DFT results

r2SCAN+rVV10 predicts that the cubic ZrRh3(111)/hexagonal BeO(0001)A interface has a smallest cross-interface atomic separation of 2.28 Å and an interface dipole potential of 1.34 eV.
HSE06 + spin-orbit coupling gives the In0.5Ga0.5As0.375P0.625/GaAs heterojunction on a (001) GaAs substrate a conduction band offset Ec(second layer) − Ec(first layer) of 0.019 eV, a valence band offset Ev(first layer) − Ev(second layer) of -0.175 eV, a calculated Eg(first layer) of 1.461 eV and a calculated Eg(second layer) of 1.304 eV.
r2SCAN+rVV10 predicts that R-3m Sb(0001) on Pm-3m LaAlO3(110) (remark: this method failed a lab check: work of separation) has a work per unit area to separate the interface into two free surfaces of 0.40 J/m2.
r2SCAN+rVV10 gives Cu(001)/Co-terminated FeSi-structured CoSi(111) a reversible work per unit area to separate the interface into two free surfaces of 3.12 J/m2, an interfacial work of adhesion (bounded above by 2γ of the metal) of 3.12 J/m2, a Young–Dupré contact angle of 57 deg and an interfacial distance of 1.15 Å.
DFT (r2SCAN) gives V2C on 4H-SiC(000-1) an interfacial energy per unit area (γ_int) of 2.62 J/m2.
DFT (r2SCAN) predicts that ScAg4 on 4H-SiC(000-1) has an interfacial energy per unit area (γ_int) of 1.49 J/m2.
r2SCAN+rVV10 with HSE06 band edges gives tetragonal TiAl3(101)/cubic Rb2SnCl6(111) (remark: this method failed a lab check: a barrier's change between two metals on one substrate) an n-type SBH of -0.29 eV and a p-type SBH of 4.06 eV.
r2SCAN+rVV10 gives the orthorhombic ThSe2(100)/tetragonal CdZnTe2(001) [zincblende (100)] interface a work per unit area to separate the interface into two free surfaces of 0.31 J/m2, a smallest cross-interface atomic separation of 2.61 Å and an interface dipole potential of -0.09 eV.
r2SCAN+rVV10 with HSE06 band edges predicts that the rhombohedral BaTiO3(11-20)/tetragonal CuAlS2(101) interface has a valence band offset Ev(film) − Ev(substrate) of -2.81 eV and a conduction band offset Ec(film) − Ec(substrate) of -2.28 eV.
HSE06 + spin-orbit coupling gives the Hg0.375Mg0.625S0.8125Te0.1875/Zn0.25Cd0.25Mg0.5Se heterojunction on a (001) InP substrate a conduction band offset Ec(second layer) − Ec(first layer) of 0.519 eV, a valence band offset Ev(first layer) − Ev(second layer) of 0.211 eV, a calculated Eg(first layer) of 1.829 eV and a calculated Eg(second layer) of 2.560 eV.
r2SCAN+rVV10 gives the monoclinic Bi2In4S9(101)/monoclinic In6S7(101) interface a work per unit area to separate the interface into two free surfaces of 0.50 J/m2, a smallest cross-interface atomic separation of 2.64 Å and an interface dipole potential of -0.65 eV.
r2SCAN with HSE06 band edges gives the Ga/AlGaAs2(110) interface (remark: this method failed a lab check: a barrier's change between two contacts on one III–V crystal; this method failed a lab check: a barrier's change between two nitrides or other such compounds on Si or Ge) an n-type SBH of 1.15 eV and a p-type SBH of 0.59 eV.